Crystal  Symmetry  Theory  Result
GeMgNiO4  Imma  r2SCAN+U  energy of formation -2.08 eV per atom
Cu2Fe2O5Se2Sr3  I4/mmm  DFT-r2SCAN  hole mass (in the ab plane) 0.70 m_e
LuNiSn4  Cmmm  DFT-r2SCAN  elastic constant (C44) 35.2 GPa; elastic constant (C55) 47.7 GPa; elastic constant (C66) 37.8 GPa
Rb2S6UY2  C2/m  r2SCAN+rVV10 shifted to the HSE06 gap  refractive index at long wavelengths 2.03; electronic permittivity 4.14; refractive index at 589 nm 2.10; birefringence at long wavelengths 0.136; birefringence at 589 nm 0.164; Abbe number 20